A 2D sheet of Cr1 O6 Pd2 (space group No. 12) (2 monolayers) was studied in HSE06, where its calculated band-gap energy equals 0.00 eV.